Crystal & Case & Functional & Remark & Segregation energy from a substitutional site in bulk Ir (negative if bound) [eV] \\
\hline
Ta at the Σ7 (321)[-111] symmetric tilt grain boundary in fcc Ir & substituting for Ir 3.5 Å from the boundary plane, one solute atom per 0.83 nm² & r²SCAN & this method missed its lab check & 0.08 \\